Calculated properties

According to ωB97M-V//r2SCAN+rVV10, the reaction Zn* + SiF4(g) → [1 Si in Zn's place, with 2 F adsorbed]* + ZnF2(g) at a top Zn atom (originally bonded to 3 O) on adsorbate-free wurtzite ZnO(10-10) (A = 1.34 nm² per surface cell) (remark: not checked against measurements) has a ΔE of the conversion reaction of 0.43 eV. At the ωB97M-V//r2SCAN+rVV10 level, the reaction Hf* + GeCl4(g) → [1 Ge in Hf's place]* + HfCl4(g) at a top Hf atom (originally bonded to 6 O) on bare (-111) surface of monoclinic HfO2 (A = 1.31 nm² per surface cell) (remark: not checked against measurements) shows a ΔE of the conversion reaction of 2.61 eV. At the r2SCAN+rVV10 level, the reaction Mg* + SiF4(g) → [1 Si in Mg's place, with 2 F adsorbed]* + MgF2(g) at a top Mg atom (originally bonded to 5 O) on bare MgO(100) surface (A = 1.41 nm² per surface cell) (remark: not checked against measurements) shows a ΔE of the conversion reaction of 2.54 eV. At the rev-vdW-DF2//r2SCAN+rVV10 level, the reaction Sn* + NbCl5(g) → [1 Nb in Sn's place, with 1 Cl adsorbed]* + SnCl4(g) at a top Sn atom (originally bonded to 5 O) on bare rutile SnO2(110) (1.29 nm² cell) (remark: not checked against measurements; sensitive to the slab's thickness) shows a ΔE of the conversion reaction of -1.92 eV.